Computed values

[HSE06 ΔSCF on r2SCAN+rVV10 geometries] HfO2 (amorphous, 6.7 surface F per nm²), F atom (bonded to 2 Hf of the surface) of reacted XeF2 (split into Xe (with no bond to the surface) and 2 × F (on Hf)), coverage 0.84 per nm² (remark: not checked against measurements; one small patch, and a learned potential made the glass; the surface is metastable, as it has a lower form; other products may be lower): EB(F 1s) − EB(F 1s, F bonded to Xe in XeF2 gas) = 0.32 eV